r2SCAN (Freysoldt) gives fourfold vacancy beside Ti in HfO2 at Δμ(O) = −2 eV a thermal ionization energy of the first trapped electron of 2.04 eV, a relaxation energy for the first trapped electron of 1.07 eV, an optical trap energy of the first electron of 3.11 eV and an effective Hubbard U of the defect of 0.343 eV.